We ran optB88-vdW on Zr substituting for Hf in ScHfTe4 [P2/m] (1 in 4) and found that its density of states within about 0.4 eV of the Fermi level is 0.409 states/eV per atom.
When Y3Ru2In [P4/mmm] is calculated with DFT (PBEsol), the density of states within about 0.4 eV of the Fermi level is 0.543 states/eV per atom.
When a neutral Zr vacancy in Zr4Co7Ge6 [Im-3m] (34-atom cell) is calculated with r2SCAN meta-GGA, the density of states within about 0.4 eV of the Fermi level is 0.509 states/eV per atom.
When Au substituting for Rh in NiPdRhZr [Pmmm] (sublattice concentration 1/8) is calculated with r2SCAN meta-GGA, the density of states within about 0.4 eV of the Fermi level is 0.579 states/eV per atom, the spin polarisation near the Fermi level is -27.07 % and the largest spin moment on one atom is 0.264 μB.
When BaBi₄In [F-43m] is calculated with vdW-DF-cx, the density of states within about 0.4 eV of the Fermi level is 0.484 states/eV per atom.
We ran SOGGA on SnTa2S6 [P-1] and found that its density of states within about 0.4 eV of the Fermi level is 0.245 states/eV per atom.
When a neutral vacancy on the vanadium sublattice in C₃Nb₂VW [R3m] (cell size N_atoms = 28) is calculated with DFT (PBEsol), the density of states within about 0.4 eV of the Fermi level is 0.469 states/eV per atom.
When Mn substituting for Cr in CrPt₇ [Fm-3m] (sublattice concentration 1/4) is calculated with HSE03, the density of states within about 0.4 eV of the Fermi level is 0.743 states/eV per atom, the spin polarisation near the Fermi level is -10.98 %, the net spin moment of the cell is 25.94 μB and the largest spin moment on one atom is 4.452 μB.
We ran r2SCAN meta-GGA on Hf substituting for Zr in ZrCuGe [Pnma] (1 in 8) and found that its density of states within about 0.4 eV of the Fermi level is 0.403 states/eV per atom.
We ran DFT-LDA on a neutral W vacancy in V2WFe [Fm-3m] (32-atom cell) (remark: doubtful: the average over energy may be far from the value at the Fermi level itself, and can even change the other way) and found that its density of states within about 0.4 eV of the Fermi level is 0.826 states/eV per atom.
When Cd substituting for Ga (site 3 of 4) in CaGa₈Ni₄ [C2/m] (sublattice concentration 1/16) is calculated with HSE06 hybrid DFT, the density of states within about 0.4 eV of the Fermi level is 0.283 states/eV per atom.
When CuIrMg₃Y₃Zn [P3] is calculated with MS-B86bl, the density of states within about 0.4 eV of the Fermi level is 0.770 states/eV per atom.
We ran MS0 on AgInIrMg [F-43m] and found that its density of states within about 0.4 eV of the Fermi level is 0.383 states/eV per atom.
We ran r2SCAN meta-GGA on Sr substituting for Rh in Rh₃W [P6₃/mmc] (8.33% Sr substitution) and found that its density of states within about 0.4 eV of the Fermi level is 0.744 states/eV per atom.
When a neutral Mg antisite on the Zn site in MgRh₂Zn [P4/mmm] (cell size N_atoms = 32) is calculated with r2SCAN meta-GGA, the density of states within about 0.4 eV of the Fermi level is 0.705 states/eV per atom.
When Ag4Pt5 [I4/mmm] is calculated with LDA (VWN), the density of states within about 0.4 eV of the Fermi level is 0.958 states/eV per atom.
We ran r²SCAN+SOC on Ca substituting for Mg in Mg2Pt6B [Fm-3m] (1 in 8) and found that its density of states within about 0.4 eV of the Fermi level is 0.469 states/eV per atom.
When Bi substituting for Hf (next to 3 C and 3 N) in C₂Hf₃N₃Zr₂ [C2/m] (sublattice concentration 1/9) is calculated with r2SCAN meta-GGA, the density of states within about 0.4 eV of the Fermi level is 0.222 states/eV per atom.
When Cr substituting for Mo in MoSi₂Ti₂ [P4/mbm] (sublattice concentration 1/6) is calculated with vdW-DF3-opt1, the density of states within about 0.4 eV of the Fermi level is 0.539 states/eV per atom.
When a neutral vacancy on the Zn sublattice in AlCuNiZn [P4mm] (cell size N_atoms = 32) is calculated with HSE06 hybrid DFT, the density of states within about 0.4 eV of the Fermi level is 0.264 states/eV per atom.
We ran r²SCAN+SOC on a neutral Ti antisite on the Hf site in Hf₃N₈TiZr₃ [R-3m] (cell size N_atoms = 30) and found that its density of states within about 0.4 eV of the Fermi level is 0.251 states/eV per atom.
We ran MVS on Cr substituting for Fe (site 3 of 6) in Fe₆Ni₂PdPt [P4mm] (16.7% Cr substitution) and found that its density of states within about 0.4 eV of the Fermi level is 0.780 states/eV per atom, its spin polarisation near the Fermi level is -24.94 %, its net spin moment of the cell is 19.7 μB and its largest spin moment on one atom is 3.107 μB.
When a neutral vacancy on the Ge sublattice (next to 1 Ge and 3 Si) in GeSi₄Sn [P3m1] (cell size N_atoms = 36) is calculated with r²SCAN+SOC, the density of states within about 0.4 eV of the Fermi level is 0.157 states/eV per atom.
We ran DFT (PBEsol) on a neutral vacancy on the Ga sublattice in Ga₂La₆NO [Fm-3m] (cell size N_atoms = 30) and found that its density of states within about 0.4 eV of the Fermi level is 0.753 states/eV per atom.
When In substituting for Al (7-fold site) in Al₇Au₂Sr₃ [C2/m] (sublattice concentration 1/21) is calculated with SG4, the density of states within about 0.4 eV of the Fermi level is 0.424 states/eV per atom.
When Si substituting for Al in NiAs-type aluminum arsenide (sublattice concentration 1/18) is calculated with r2SCAN meta-GGA, the density of states within about 0.4 eV of the Fermi level is 0.161 states/eV per atom.
We ran WC on Ge₂Ni₂Si₂TiV [Fmmm] and found that its density of states within about 0.4 eV of the Fermi level is 0.635 states/eV per atom.
We ran r2SCAN meta-GGA on Pt substituting for Co (11-fold site) in Co₂CuSn₂ [P2/c] (sublattice concentration 1/12) and found that its density of states within about 0.4 eV of the Fermi level is 0.500 states/eV per atom, its spin polarisation near the Fermi level is -12.19 %, its net spin moment of the cell is 6.249 μB and its largest spin moment on one atom is 1.010 μB.
We ran DFT (PBEsol) on As substituting for Si in RuSiTi [Pnma] (sublattice concentration 1/8) and found that its density of states within about 0.4 eV of the Fermi level is 0.585 states/eV per atom.
When CPSb₂Ti₄ [P-3m1] is calculated with DFT (PBEsol), the density of states within about 0.4 eV of the Fermi level is 0.604 states/eV per atom.
We ran HSE06 hybrid DFT on Cd substituting for Ca in CaGe₂PtSi [I4mm] (sublattice concentration 1/5) and found that its density of states within about 0.4 eV of the Fermi level is 0.262 states/eV per atom.
When delta-AuSn is calculated with WC, the density of states within about 0.4 eV of the Fermi level is 0.342 states/eV per atom.